| formula | symmetry | system | theory | remark | substitutional energy [eV] |
|---|---|---|---|---|---|
| stannite SnHgCu2S4 | - | Ge replacing Cu (GeCu), 1 in 8 | r2SCAN+D3(BJ)-ATM | - | 2.25 |
| VNbO5 | Pnma, #62 | S replacing O (S(O)) (site 4 of 4), 1 in 20 | DFT (r2SCAN) | - | 2.83 |
| CuRh2Si | Fm-3m, #225 | Mn replacing Cu (MnCu), 1 in 8 | hybrid DFT (HSE06) | - | -0.88 |
| GaAg2ScS4 | I-4, #82 | Hg replacing Ga (HgGa), 1 in 5 | DFT (r2SCAN) | - | 2.76 |
| La8AsSe4S3 | R-3m, #166 | Y replacing La (YLa) (next to 3 S and 3 Se), 1 in 16 | PET-OMAD-S (machine-learned potential) | - | 0.12 |
| ZrHf2SiC4 | P3m1, #156 | In replacing Si (InSi), 1 in 4 | r2SCAN+D3(BJ)-ATM | - | 1.48 |
| YB6 (yttrium hexaboride) | Pm-3m, #221 | C replacing B (CB), 1 in 24 | DFT (r2SCAN) | - | 1.46 |
| ordered Zr0.5Ti0.5Fe | P4/mmm, #123 | Nb replacing Ti (NbTi), 1 in 8 | MACE-MPA-0 (machine-learned potential) | - | 0.53 |
| Pb2SeTe | Pm | Bi substituting for Te (site 3 of 3), 1 in 6 | hybrid DFT (HSE06) | - | 1.75 |
| NbTi3C2N2 | R3m, #160 | Si replacing C (SiC) (next to 6 Ti), 1 in 8 | DFT-PBEsol | - | 3.52 |
| ZrTe2 (zirconium ditelluride) | P6_3mc, #186 | As replacing Te (AsTe) (site 2 of 2), 1 in 16 | PET-OMat-S (machine-learned potential) | doubtful: it includes the strain energy of another functional's geometry | 0.92 |
| PtSSe | - | Sb replacing Se (SbSe) (site 2 of 3) in a sheet, 1 in 9 | SevenNet-0 (machine-learned potential) | - | -0.30 |